Computed values

detailed balance with unit sticking on rev-vdW-DF2 gives Al(N(CH3)2)2Cp adsorbed on the Al/Ni-terminated NiAl(110) surface (remark: this method missed its lab check on binding energies) a log10 k_des (s⁻¹) at 200 °C of -4.7, a log10 k_des (s⁻¹) at 300 °C of -0.2 and a log10 k_des (s⁻¹) at 400 °C of 2.8.

detailed balance with unit sticking on optB88-vdW//rev-vdW-DF2 gives O2 adsorbed on W(110) (remark: the same calculation in rev-vdW-DF2 missed its lab check on binding energies; some starts fell apart, so it may be short-lived) a log10 k_des (s⁻¹) at 200 °C of -1.2, a log10 k_des (s⁻¹) at 300 °C of 1.7 and a log10 k_des (s⁻¹) at 400 °C of 3.7.

detailed balance with unit sticking on r2SCAN+rVV10//rev-vdW-DF2 gives SiH2F2 adsorbed on Mo(110) (remark: the same calculation in rev-vdW-DF2 missed its lab check on binding energies; some starts fell apart, so it may be short-lived) a log10 k_des (s⁻¹) at 200 °C of -9.1, a log10 k_des (s⁻¹) at 300 °C of -4.6 and a log10 k_des (s⁻¹) at 400 °C of -1.5.

detailed balance with unit sticking on rev-vdW-DF2 gives POF3* on Rh(111) (remark: this method missed its lab check on binding energies; some starts fell apart, so it may be short-lived) a log10 k_des (s⁻¹) at 200 °C of 12.0, a log10 k_des (s⁻¹) at 300 °C of 12.8 and a log10 k_des (s⁻¹) at 400 °C of 13.3.

detailed balance with unit sticking on r2SCAN+rVV10//rev-vdW-DF2 predicts that NbCl3 adsorbate on NbSi2(10-12), Si-terminated (remark: the same calculation in rev-vdW-DF2 missed its lab check on binding energies; the surface itself rearranges) has a log10 k_des (s⁻¹) at 200 °C of -26.7, a log10 k_des (s⁻¹) at 300 °C of -18.8 and a log10 k_des (s⁻¹) at 400 °C of -13.2.

detailed balance with unit sticking on r2SCAN+rVV10//rev-vdW-DF2 gives [CH3][N]1[SiH]2[N]([CH3])[C]12[CH3] adsorbed on Ir(111) (remark: the same calculation in rev-vdW-DF2 missed its lab check on binding energies; a pose with a barely broken bond is lower; some starts fell apart, so it may be short-lived) a log10 k_des (s⁻¹) at 200 °C of -27.3, a log10 k_des (s⁻¹) at 300 °C of -18.8 and a log10 k_des (s⁻¹) at 400 °C of -12.9.

detailed balance with unit sticking on r2SCAN+rVV10//rev-vdW-DF2 gives adsorbed Si(CH3)3(N(C(CH3)(NCH3))(CH3)) on the Cu(111) surface (remark: the same calculation in rev-vdW-DF2 missed its lab check on binding energies) a log10 k_des (s⁻¹) at 200 °C of 6.3, a log10 k_des (s⁻¹) at 300 °C of 8.5 and a log10 k_des (s⁻¹) at 400 °C of 10.1.

detailed balance with unit sticking on rev-vdW-DF2 predicts that CH3C(CH2)CH3* on Ru(10-11) (remark: this method missed its lab check on binding energies) has a log10 k_des (s⁻¹) at 200 °C of 0.4, a log10 k_des (s⁻¹) at 300 °C of 3.4 and a log10 k_des (s⁻¹) at 400 °C of 5.4.

detailed balance with unit sticking on rev-vdW-DF2 gives CH3NH2 adsorbate on Mo3Si(110), Si-terminated (remark: this method missed its lab check on binding energies) a log10 k_des (s⁻¹) at 200 °C of 4.3, a log10 k_des (s⁻¹) at 300 °C of 6.5 and a log10 k_des (s⁻¹) at 400 °C of 8.0.

detailed balance with unit sticking on r2SCAN+rVV10//rev-vdW-DF2 predicts that TaCl5 adsorbate on TaSi2(10-12), Si-terminated (remark: the same calculation in rev-vdW-DF2 missed its lab check on binding energies) has a log10 k_des (s⁻¹) at 200 °C of -0.6, a log10 k_des (s⁻¹) at 300 °C of 2.7 and a log10 k_des (s⁻¹) at 400 °C of 4.9.

detailed balance with unit sticking on rev-vdW-DF2 predicts that CH3 adsorbed on N-terminated ε-TaN(10-11) (remark: this method missed its lab check on binding energies) has a log10 k_des (s⁻¹) at 200 °C of -12.4, a log10 k_des (s⁻¹) at 300 °C of -7.5 and a log10 k_des (s⁻¹) at 400 °C of -4.1.

detailed balance with unit sticking on optB88-vdW//rev-vdW-DF2 gives Al(C2H5)2(dmap) adsorbed on Al-terminated θ-CuAl2(001) (dmap: 1-dimethylamino-2-propoxide) (remark: the same calculation in rev-vdW-DF2 missed its lab check on binding energies) a log10 k_des (s⁻¹) at 200 °C of -1.0, a log10 k_des (s⁻¹) at 300 °C of 2.5 and a log10 k_des (s⁻¹) at 400 °C of 4.8.

detailed balance with unit sticking on r2SCAN+rVV10//rev-vdW-DF2 gives CH3CHCH2 adsorbed on Si-terminated hexagonal MoSi2(10-11) (remark: the same calculation in rev-vdW-DF2 missed its lab check on binding energies) a log10 k_des (s⁻¹) at 200 °C of 1.2, a log10 k_des (s⁻¹) at 300 °C of 4.1 and a log10 k_des (s⁻¹) at 400 °C of 6.1.

detailed balance with unit sticking on rev-vdW-DF2 gives Al(acac)Cl2(ads) on CoAl(110) terminated by a mixed Al/Co layer (acac: acetylacetonate) (remark: this method missed its lab check on binding energies) a log10 k_des (s⁻¹) at 200 °C of -2.4, a log10 k_des (s⁻¹) at 300 °C of 1.5 and a log10 k_des (s⁻¹) at 400 °C of 4.2.

detailed balance with unit sticking on RPBE//rev-vdW-DF2 predicts that Al bearing 3 N(CH3)2 ligands, adsorbed on the mixed Al–Ir-terminated (110) facet of IrAl (remark: the same calculation in rev-vdW-DF2 missed its lab check on binding energies) has a log10 k_des (s⁻¹) at 200 °C of 8.3, a log10 k_des (s⁻¹) at 300 °C of 10.2 and a log10 k_des (s⁻¹) at 400 °C of 11.5.

detailed balance with unit sticking on rev-vdW-DF2 predicts that adsorbed SiH3OCH(CH2N(CH3)2)(CH3) on the (111) surface of nickel (remark: this method missed its lab check on binding energies) has a log10 k_des (s⁻¹) at 200 °C of 8.3, a log10 k_des (s⁻¹) at 300 °C of 9.8 and a log10 k_des (s⁻¹) at 400 °C of 10.7.

detailed balance with unit sticking on r2SCAN+rVV10//rev-vdW-DF2 predicts that HCN adsorbed on Al3Sc(111) exposing both Al and Sc atoms (remark: the same calculation in rev-vdW-DF2 missed its lab check on binding energies) has a log10 k_des (s⁻¹) at 200 °C of -3.4, a log10 k_des (s⁻¹) at 300 °C of 0.1 and a log10 k_des (s⁻¹) at 400 °C of 2.6.

detailed balance with unit sticking on r2SCAN+rVV10//rev-vdW-DF2 gives Al(CH3)Br2 adsorbed on Al-terminated Al3Ta(110) (remark: the same calculation in rev-vdW-DF2 missed its lab check on binding energies) a log10 k_des (s⁻¹) at 200 °C of -5.6, a log10 k_des (s⁻¹) at 300 °C of -1.7 and a log10 k_des (s⁻¹) at 400 °C of 1.1.

detailed balance with unit sticking on rev-vdW-DF2 predicts that CH3NCNCH3 adsorbed on Si-terminated CoSi2(111) (remark: this method missed its lab check on binding energies) has a log10 k_des (s⁻¹) at 200 °C of -6.4, a log10 k_des (s⁻¹) at 300 °C of -2.0 and a log10 k_des (s⁻¹) at 400 °C of 1.0.

detailed balance with unit sticking on optB88-vdW//rev-vdW-DF2 predicts that CH3CCH adsorbate on RuAl(100), Al-terminated (remark: the same calculation in rev-vdW-DF2 missed its lab check on binding energies; the program warned about an electronic state) has a log10 k_des (s⁻¹) at 200 °C of -1.2, a log10 k_des (s⁻¹) at 300 °C of 1.9 and a log10 k_des (s⁻¹) at 400 °C of 4.1.

detailed balance with unit sticking on r2SCAN+rVV10//rev-vdW-DF2 gives HiPr-amd adsorbed on Ni-terminated δ-Ni2Si(100) (axes b < a < c) (HiPr-amd: N,N'-diisopropylacetamidine) (remark: the same calculation in rev-vdW-DF2 missed its lab check on binding energies) a log10 k_des (s⁻¹) at 200 °C of -3.5, a log10 k_des (s⁻¹) at 300 °C of 0.6 and a log10 k_des (s⁻¹) at 400 °C of 3.4.

detailed balance with unit sticking on r2SCAN+rVV10//rev-vdW-DF2 gives TiI3(ads) on TiSi2(021) (C49 structure, Si termination, a < c < b) (remark: the same calculation in rev-vdW-DF2 missed its lab check on binding energies) a log10 k_des (s⁻¹) at 200 °C of -11.2, a log10 k_des (s⁻¹) at 300 °C of -6.1 and a log10 k_des (s⁻¹) at 400 °C of -2.5.

detailed balance with unit sticking on r2SCAN+rVV10//rev-vdW-DF2 predicts that Al(CH3CH(CH2)CH3)2I/γ-TiAl(110) (Al-terminated) (remark: the same calculation in rev-vdW-DF2 missed its lab check on binding energies; some starts fell apart, so it may be short-lived; the slab's lower magnetic state isn't used) has a log10 k_des (s⁻¹) at 200 °C of 1.8, a log10 k_des (s⁻¹) at 300 °C of 4.7 and a log10 k_des (s⁻¹) at 400 °C of 6.8.

detailed balance with unit sticking on RPBE//rev-vdW-DF2 predicts that RuCl3 adsorbed on Ru/Si-terminated CsCl-type RuSi(110) (remark: the same calculation in rev-vdW-DF2 missed its lab check on binding energies) has a log10 k_des (s⁻¹) at 200 °C of -9.5, a log10 k_des (s⁻¹) at 300 °C of -4.5 and a log10 k_des (s⁻¹) at 400 °C of -1.0.